## PrNb2Ir2 in I4/mmm, compare: mixture
LDA results
remark: 4f levels left out
volume in LDA: 20.16 Å³ per atom
formation energy in LDA: -0.483 eV per atom

## ordered Mg0.6Hg0.4Se in I-4m2, compare: mixture
LDA results
volume in LDA: 26.30 Å³ per atom
formation energy in LDA: -0.808 eV per atom